the aqueous equilibrium [Fe(C6H6O7)(H2O)3] ⇌ [Fe(C6H5O7)(H2O)3]⁻ + H⁺, ligand, in any protonation state: citrate
functional: ωB97M-V/SMD//B3LYP-D4 with 12 explicit outer waters
remark: this method missed its lab check; the method's mean absolute error on like measurements is 1.6 log units
acid dissociation constant (pKa) at 25 °C: 2.2
standard molar Gibbs energy of reaction at 25 °C: 12.7 kJ mol⁻¹

Al2O3 on As-terminated GaAs(001), As atom (bonded to 2 Ga at 2.43 to 2.48 Å and 1 Al at 2.65 Å; 0.0 Å from the defect's centre; 0.5 Å into the GaAs from the interface) at an As dangling bond (backed by two Ga) (charge -1; 0.5 Å into the GaAs from the interface) in a stack
functional: r2SCAN ΔSCF on HSE06 geometries
remark: atoms' shifts narrowly missed their lab check; one small model of the interface
As 3d CLS vs. the mean BE in the defect-free GaAs interior: -0.95 eV